Simulation summary

[RPBE] InGaAlSb₃ (space group No. 156) (remark: doubtful: it includes the strain energy of another functional's geometry): formation energy = -0.16 eV/atom
[PET-MAD-S 1.6 (machine-learned potential)] Cd₅S₃Se₂ (space group No. 160): formation energy = -0.80 eV/atom
[SevenNet-0+D3(BJ) (machine-learned potential)] SrAl₂HfO₆ (space group No. 44): formation energy = -3.21 eV/atom
[PET-OMat-S (machine-learned potential)] PtNiGe₃ (space group No. 156): formation energy = -0.15 eV/atom
[DFT-PBE] SnSSe, isolated sheet: formation energy = -0.36 eV/atom
[DFT-PBE] TiNbGe₂Si₂ (space group No. 5): formation energy = -0.45 eV/atom
[PET-OMat-S (machine-learned potential)] HfCr₂N₃ (space group No. 139): formation energy = -0.89 eV/atom
[DFT-PBEsol] Pb₄Ge₃Sn (space group No. 156): formation energy = 0.28 eV/atom